DFT (LDA) gives Cd2ZnSeTe2 (space group Imm2) (+2% biaxial strain in the (100) plane) (remark: doubtful: the gap is so narrow that the bands may be inverted) a directionally averaged hole effective mass (harmonic mean) of 0.089 m_e.